First-principles data

Calculations on tetragonal Li2FeTe2 (#115) (without spin polarization) with GGA-PBEsol yield a density of states within about 0.4 eV of the Fermi level of 1.162 states/eV per atom. Calculations on orthorhombic La4Mn3FeSi4 (#25) (+3% (001) biaxial strain) with WC yield a density of states within about 0.4 eV of the Fermi level of 0.973 states/eV per atom, a spin polarisation near the Fermi level of -36.46 % and a largest spin moment on one atom of 1.703 μB. Calculations on TiZr2Ta5Si4 (Cmm2) (-3% uniaxial strain along [010], other dimensions held) with rSCAN yield a density of states within about 0.4 eV of the Fermi level of 0.542 states/eV per atom. With GGA-PBE, we obtain for tetragonal iron (Fe) (#139) (+0.8% (001) biaxial strain) a density of states within about 0.4 eV of the Fermi level of 1.336 states/eV per atom, a highest zone-centre vibration of the computed cell of 265.1 cm⁻¹, a largest spin moment on one atom of 1.588 μB, an energy relative to the unstrained cell of 2.117 meV/atom and a mean in-plane stress, positive in tension of 3.758 GPa. Experiment gives unstrained Fe (γ (fcc)) an ordered moment of 0.7 μB (for Fe, precipitates in fcc copper, 1.5-4.6 K, neutron diffraction). Calculations on tetragonal TiTaNbCo9 (#99) with GGA-PBE yield a density of states within about 0.4 eV of the Fermi level of 1.101 states/eV per atom. With optB88-vdW, we obtain for monoclinic Pt2SSe3 (#10) (-4.5% axial strain in the [010] direction) (remark: doubtful: the average over energy may be far from the value at the Fermi level itself, and can even change the other way) a density of states within about 0.4 eV of the Fermi level of 0.222 states/eV per atom. With GGA-PBEsol, we obtain for tetragonal Ti5Co11 (#99) (+0.8% (100) biaxial strain) a density of states within about 0.4 eV of the Fermi level of 1.153 states/eV per atom, a spin polarisation near the Fermi level of -33.18 %, a largest spin moment on one atom of 1.110 μB, an energy relative to the unstrained cell of 0.803 meV/atom and a mean in-plane stress, positive in tension of 1.698 GPa. With GGA-PBEsol, we obtain for monoclinic MoCrSb4 (#10) (-1.5% (001) biaxial strain) a density of states within about 0.4 eV of the Fermi level of 0.798 states/eV per atom, a largest spin moment on one atom of 2.472 μB, an energy relative to the unstrained cell of 5.239 meV/atom and a mean in-plane stress, positive in tension of -2.410 GPa. With GGA-PBEsol, we obtain for orthorhombic Nb3TaO8 (#21) (applied [100]–[001] shear of +2.25%) a density of states within about 0.4 eV of the Fermi level of 0.201 states/eV per atom, an energy relative to the unstrained cell of 3.515 meV/atom and a shear stress of 5.216 GPa. Calculations on ZrPtS2Se2 (P-3m1) with optB88-vdW yield a density of states within about 0.4 eV of the Fermi level of 0.152 states/eV per atom. Calculations on Ta4SnSe10 (R3m) with PBE+D3(BJ) yield a density of states within about 0.4 eV of the Fermi level of 0.624 states/eV per atom. Calculations on hexagonal Ti3Ge2Si (#194) with AM05 yield a density of states within about 0.4 eV of the Fermi level of 0.391 states/eV per atom. With GGA-PBEsol, we obtain for orthorhombic Ti5TaO10 (#38) a density of states within about 0.4 eV of the Fermi level of 0.473 states/eV per atom. With PBE+D3(BJ), we obtain for Cu2AsCl (P-6m2) (at 6 GPa) a density of states within about 0.4 eV of the Fermi level of 0.265 states/eV per atom. With LDA (VWN), we obtain for rhombohedral Mo6Cu7 (#166) (+2% (0001) biaxial strain) a density of states within about 0.4 eV of the Fermi level of 0.831 states/eV per atom. Calculations on rhombohedral La2Zn17 (#166) with rev-vdW-DF2 yield a density of states within about 0.4 eV of the Fermi level of 0.260 states/eV per atom.